First-principles data

Task: estimate the hybrid DFT (HSE06) result for a Si vacancy near the interface of SiO2 on the polar faces of 4H-SiC (3.2 Å into the 4H-SiC from interface 1, the Si face, (0001), of 4H-SiC against SiO2, at a site bonded to 4 C) (remark: one site in one model; this method missed its lab check).
Answer: isotropic C-13 hyperfine coupling of the atom with the most spin at charge state -1 42.4 MHz